DFT results

At the DFT-PBEsol level, hcp Zn shows a density of states within about 0.4 eV of the Fermi energy of 0.191 states/eV per atom.

At the DFT-PBE level, tetragonal ReWO6 in P4/mmm, #123 (remark: doubtful) shows a density of states within about 0.4 eV of the Fermi energy of 0.174 states/eV per atom.

According to DFT-r2SCAN, orthorhombic Al12Zr3Hf in Amm2, #38 (remark: doubtful) has a density of states within about 0.4 eV of the Fermi energy of 0.233 states/eV per atom.

According to DFT-PBEsol, the neutral niobium vacancy in rhombohedral NbTiC2 in R-3m, #166 (periodic cell with 28 atoms) has a density of states within about 0.4 eV of the Fermi energy of 0.282 states/eV per atom.